Compound & System & Method & Remark & Distance from the projectile to its nearest atom (at 0.7 fs) [Å] & Distance from the projectile to its nearest atom (at 4 fs) [Å] & Distance from the projectile to its nearest atom (at 7.4 fs) [Å] & Distance from the projectile to its nearest atom (at 10.9 fs) [Å] & Distance from the projectile to its nearest atom (at 14.8 fs) [Å] & Distance from the projectile to its nearest atom (at 20.7 fs) [Å] \\
\hline
W(100) without adsorbates & one impact of a neutral 8 eV He atom, θ = 0° from the surface normal, impact parameter b = 1.87 Å (W, top layer) and 0.60 Å (W, depth 1.5 Å), T$_{slab}$ = 0 K, depth = 0 at the topmost host atom, negative above & r²SCAN molecular dynamics & one trajectory, not a mean & 3.51 & 2.98 & 2.51 & 2.13 & 1.89 & 1.43 \\